First-principles data

compound  system  method  remark  log k (base 10, k in s⁻¹) for the surface reaction from the adsorbed state at 250 °C
clean (0001) surface of ruthenium  reaction HfCp(NMe2)3 → Hf(C5H5)(NMe2)2* + NMe2* (HfCp(NMe2)3 = (cyclopentadienyl)tris(dimethylamido)hafnium) at a full inhibitor layer of HCOOH (bound by HCOOH → CHO2* + ½ H2; 7.6 per nm²), 1.57 nm² cell, gas at 10 Pa  transition-state theory on optB88-vdW//r2SCAN+rVV10  not checked against measurements; a structure isn't fully relaxed; from a constrained structure, not a true saddle; its electronic state is in doubt; the inhibitors move aside, over an unknown barrier; with estimated vibrations  -41.2